Formula	Space group	Case	Method	Remark	Energy of substitution [eV]
AlIn5P6	Pmm2	indium-site mercury (Hg_In) (site 2 of 3), 1 out of 10	WC	doubtful: it includes the strain energy of another functional's geometry	1.36